DFT results

## Ca4V2O7 [Cmce, #64]
PBE+U results
formation energy from the elements: -2.9 eV atom⁻¹